m-zirconium(IV) oxide, N(O) defect, charge +2, spin 1/2, on the O site with 3 Zr at a mean 2.09 Å, about C1 symmetry, nucleus: Zr with 7 O at 2.07 to 2.30 Å, 3.13 Å from the atom with the most spin by PBEsol on HSE06 geometries (remark: the isotropic part is numerically unsure by about 3 MHz; the isotropic part lacks core polarization) => ⁹¹Zr isotropic hyperfine coupling constant -14.7 MHz